DFT results

Q: What does transition-state theory on rev-vdW-DF2//r2SCAN+rVV10 (no better than guessing on published processes) give for the initial uptake of MoF6 with no inhibitor on bare Mo(110) versus 4H-SiC(0001), with one OH on each top Si atom (p_precursor = 10 Pa) (remark: this method missed its lab check on sticking probabilities; first steps on ideal surfaces, not a film's selectivity; this approach missed its lab check on selectivity; uptake on Mo(110) may be too high; uptake on hydroxylated SiC may be too high)?
A: The log10 of the uptake rate ratio, Mo(110) versus hydroxyl-terminated SiC, 250 °C is 6.8, the log10 of the uptake rate ratio, Mo(110) versus hydroxyl-terminated SiC, 400 °C is 6.4 and the log10 of the uptake rate ratio, Mo(110) versus hydroxyl-terminated SiC, 550 °C is 6.0.